Simulation summary

Crystal, Space group, Functional, Remark, Result
HfNa2Cl4Br2, "I4/m, no. 87", HSE06, doubtful, hole eff. mass (directional harmonic avg.) 2.096 m_e
AgAsN2, I-42d, HSE06, doubtful, hole eff. mass (directional harmonic avg.) 1.283 m_e
Zn3CdSe3Te, "R3m, no. 160", r2SCAN, -, hole eff. mass (directional harmonic avg.) 0.275 m_e
Sr2Hf2ZrO8, C2/m, mBJ, doubtful, hole eff. mass (directional harmonic avg.) 3.056 m_e
lithium copper hafnium bromide LiCuHfBr6, "R3, no. 146", optB88-vdW, -, hole eff. mass (directional harmonic avg.) 1.802 m_e
indium gallium aluminum arsenide In3Ga3AlAs7, "R3m, no. 160", r2SCAN, doubtful: the gap is so narrow that the bands may be inverted, hole eff. mass (directional harmonic avg.) 0.089 m_e
ZrN2O6F2, "P-3m1, no. 164", r²SCAN+D3(BJ), doubtful, hole eff. mass (directional harmonic avg.) 2.525 m_e
MgCa2TeS2, "C2/c, no. 15", HSE06, -, hole eff. mass (directional harmonic avg.) 0.490 m_e; G_VRH 34.59 GPa; Hill Young's modulus EH 85.36 GPa; maximum zone-centre phonon frequency ω_max of the modelled cell 312.0 cm-1; ν (Hill average) 0.234; longitudinal sound velocity vl (polycrystalline) 5.449 km/s
GePtO4, "I41md, no. 109", PBEsol, -, hole eff. mass (directional harmonic avg.) 1.786 m_e
magnesium zinc hafnium oxide Mg3Zn3HfO8, "C2/m, no. 12", PBEsol, doubtful, hole eff. mass (directional harmonic avg.) 0.840 m_e
rubidium silver oxide Rb3AgO2, "Ibam, no. 72", r²SCAN+D3(BJ), doubtful, hole eff. mass (directional harmonic avg.) 4.072 m_e
Ba2Ga4TeSe7, Pm, r2SCAN, -, hole eff. mass (directional harmonic avg.) 0.757 m_e; maximum zone-centre phonon frequency ω_max of the modelled cell 285.1 cm-1; ΔH_mix relative to BaGa2Te4 (Cccm) and BaGa2Se4 (Cccm) 7.680 meV per atom
magnesium polonide, "F-43m, no. 216", r2SCAN, -, hole eff. mass (directional harmonic avg.) 0.299 m_e
ScBiS2, P1, r2SCAN, -, hole eff. mass (directional harmonic avg.) 0.208 m_e; G_VRH 17.25 GPa; Hill Young's modulus EH 45.61 GPa; ν (Hill average) 0.322; longitudinal sound velocity vl (polycrystalline) 3.569 km/s
Ag2WSe4, I-42m, rVV10, -, hole eff. mass (directional harmonic avg.) 0.745 m_e; G_VRH 13.32 GPa; Hill Young's modulus EH 33.89 GPa; stiffness matrix element C11 63.25 GPa; stiffness matrix element C12 13.37 GPa
barium calcium platinum oxide BaCaPtO3, "C2/m, no. 12", PBEsol, -, hole eff. mass (directional harmonic avg.) 1.489 m_e; G_VRH 51.52 GPa; Hill Young's modulus EH 133.9 GPa; ν (Hill average) 0.299; longitudinal sound velocity vl (polycrystalline) 4.828 km/s
SiZr2TiO8, "Cmm2, no. 35", PBEsol, -, hole eff. mass (directional harmonic avg.) 2.338 m_e
barium cadmium oxide BaCdO2, "P3121, no. 152", PBEsol, doubtful, hole eff. mass (directional harmonic avg.) 5.317 m_e
barium bismuth zirconium oxide BaBi2ZrO6, "R-3, no. 148", r2SCAN, doubtful, hole eff. mass (directional harmonic avg.) 1.399 m_e
rubidium sodium tin chloride RbNaSn2Cl6, "R3, no. 146", SG4, -, hole eff. mass (directional harmonic avg.) 1.151 m_e
HfP2O6F2, "P-3m1, no. 164", r²SCAN+D3(BJ), doubtful, hole eff. mass (directional harmonic avg.) 2.229 m_e
beryllium cadmium zinc selenide BeCdZn2Se4, "R3m, no. 160", r²SCAN+D3(BJ)-ATM, -, hole eff. mass (directional harmonic avg.) 0.402 m_e
Bi4S4I3Cl, "Cm, no. 8", rVV10, doubtful, hole eff. mass (directional harmonic avg.) 1.339 m_e
Ag4HF3, "Pm-3m, no. 221", MN15-L, -, hole eff. mass (directional harmonic avg.) 0.669 m_e